Simulation summary

[transition-state theory on r2SCAN+rVV10 (no better than guessing on published processes)] adsorbate-free Mo(110) against model SiOCH (methylated a-SiO₂, 2.8 Si-bound CH₃ and 1.4 OH per square nanometre), initial uptake of bis(ethylcyclopentadienyl)ruthenium after the inhibitor 3-hexyne (100 Pa; a full layer wherever it stays), partial pressure of the precursor: 10 Pa (remark: this method missed its lab check on sticking probabilities; first steps on ideal surfaces, not a film's selectivity; one patch of a glass that a learned potential made; the slab may have a lower form; this approach missed its lab check on selectivity; uptake on Mo(110) is rough; uptake on SiOCH may be too high): log10 of the Mo(110)/SiOCH uptake rate ratio at 250 °C = 2.9, log10 of the Mo(110)/SiOCH uptake rate ratio at 350 °C = 1.6